First-principles data

compound & symmetry & system & method & remark & result \\
\hline
interstitial Cu atom in hydrogenated amorphous carbon (a-C:H) containing 36 at.% H & - & charge +1, Fermi level at mid-gap, mean over cells' lowest sites & r2SCAN & not checked against measurements; the glass is a bond-switching model; the glass settled further in some cells & solution energy (against bulk Cu) 2.16 eV; solution energy (against a free Cu atom) -1.74 eV \\
extra Cd atom in OSG (SiCOH) in which one quarter of the bridges are CH$_{2}$ & - & charge +2, Fermi level at mid-gap, mean over cells' lowest sites & r2SCAN+rVV10 on r2SCAN geometries & not checked against measurements; the glass is a bond-switching model & solution energy (against bulk Cd) 3.91 eV; solution energy (against a free Cd atom) 2.58 eV \\
Si$_{32}$P$_{4}$O$_{74}$ supercell representing PSG with Si/P = 8 & - & one H2 molecule, at one cell's lowest site, centred 2.94 Å from the nearest atom of the undisturbed glass, closest contact H to O 2.60 Å & r2SCAN+rVV10 & not checked against measurements; the glass is a bond-switching model & solution energy (from the free gas, negative if bound) -0.13 eV; zero-point correction to the solution energy 0.06 eV \\
scandium trialuminide (Al$_{3}$Sc) & No. 221 & oxygen trapped by the scandium vacancy, O next to 3 Al, including the vacancy's formation, O taken from O2 gas, removed Sc referred to the pure element & r2SCAN & not checked against measurements & solution energy (without zero-point energy) -0.83 eV; solution energy (with zero-point energy) -0.79 eV \\
B/P co-doped amorphous silica (3 B and 2 P per 14 Si, Si$_{28}$B$_{6}$P$_{4}$O$_{75}$ supercell) & - & one Xe atom, at one cell's lowest site, centred 2.95 Å from the nearest atom of the undisturbed glass, closest contact Xe to O 3.20 Å & r2SCAN on r2SCAN+rVV10 geometries & not checked against measurements; the glass is a bond-switching model & solution energy (from the free gas, negative if bound) 0.26 eV \\
amorphous Si4O5N2 & - & one triplet O2 molecule, at one cell's lowest site, centred 3.04 Å from the nearest atom of the undisturbed glass, closest contact O to O 3.00 Å & PBE0-D3(BJ) on r2SCAN+rVV10 geometries & not checked against measurements; a learned potential made the glass; the search can miss sites where the gas takes an electron or reacts & solution energy (from the free gas, negative if bound) -0.22 eV \\
amorphous sp² network of BN & - & one N2 molecule, at one cell's lowest site, centred 2.74 Å from the nearest atom of the undisturbed glass, closest contact N to B 2.82 Å & r2SCAN on r2SCAN+rVV10 geometries & not checked against measurements; the glass is a bond-switching model; for the intact gas, which may also react with the glass & solution energy (from the free gas, negative if bound) 0.37 eV \\
amorphous SiO2 & - & one CO molecule, at one cell's lowest site, centred 3.07 Å from the nearest atom of the undisturbed glass, closest contact C to O 3.04 Å & PBE0-D3(BJ) on r2SCAN+rVV10 geometries & not checked against measurements; a learned potential made the glass & solution energy (from the free gas, negative if bound) -0.30 eV \\
amorphous SiO$_{2}$ with one OH group per six Si atoms (Si$_{36}$O$_{75}$H$_{6}$ model) & - & one N2 molecule, at one cell's lowest site, centred 3.23 Å from the nearest atom of the undisturbed glass, closest contact N to O 3.16 Å & r2SCAN+rVV10 & not checked against measurements; the glass is a bond-switching model & solution energy (from the free gas, negative if bound) -0.33 eV; zero-point correction to the solution energy 0.02 eV \\
niobium metal (Nb) & No. 229 & interstitial nitrogen, most stable site, N next to 6 Nb, N taken from NH3 with release of H2 & PBEsol on rescaled r2SCAN geometries & the same calculation in r2SCAN missed its lab check on heats of solution & solution energy (without zero-point energy) -1.53 eV; solution energy (with zero-point energy from r2SCAN) -1.95 eV \\
amorphous hydrogenated silicon carbonitride (a-SiCN:H) containing 21 at.% hydrogen (Si$_{46}$N$_{32}$C$_{26}$H$_{28}$ model) & - & one Kr atom, at one cell's lowest site, centred 2.36 Å from the nearest atom of the undisturbed glass, closest contact Kr to H 2.42 Å & r2SCAN on r2SCAN+rVV10 geometries & not checked against measurements; the glass is a bond-switching model; bonds of the glass change; counted from a lower form of the glass & solution energy (from the free gas, negative if bound) 0.04 eV \\
tungsten mononitride (WN) & No. 221 & silicon on the nitrogen site & PBEsol on r2SCAN geometries & not checked against measurements & solution energy (against bulk Si and N2) 2.57 eV \\
porous methylated silica glass (SiCOH) containing two CH3 groups per three Si (modeled by Si$_{27}$C$_{18}$O$_{45}$H$_{54}$) & - & one He atom, at one cell's lowest site, centred 2.83 Å from the nearest atom of the undisturbed glass, closest contact He to H 2.83 Å & PBE0-D3(BJ) on r2SCAN+rVV10 geometries & not checked against measurements; the glass is a bond-switching model & solution energy (from the free gas, negative if bound) -0.04 eV \\
hydrogenated amorphous silicon carbide (a-SiC:H, 42 at.% H, Si$_{40}$C$_{44}$H$_{60}$ cell) & - & one Cl2 molecule, at one cell's lowest site, centred 2.67 Å from the nearest atom of the undisturbed glass, closest contact Cl to H 2.07 Å & r2SCAN+rVV10 & not checked against measurements; the glass is a bond-switching model; for the intact gas, which may also react with the glass & solution energy (from the free gas, negative if bound) -0.50 eV; zero-point correction to the solution energy 0.02 eV \\
interstitial Al atom in hydrogenated amorphous carbon (a-C:H) containing 36 at.% H & - & charge +1, Fermi level at mid-gap, mean over cells' lowest sites & HSE06 on r2SCAN geometries & not checked against measurements; the glass is a bond-switching model; the glass settled further in some cells; charge or spin leaves the guest in some cells; an electronic state is unsure & solution energy (against a free Al atom) -1.22 eV \\
Ti5Si3 & P63/mcm & interstitial Al & PBEsol on r2SCAN geometries & not checked against measurements; it pushes an atom of Si off its site & solution energy (against bulk Al) 0.87 eV \\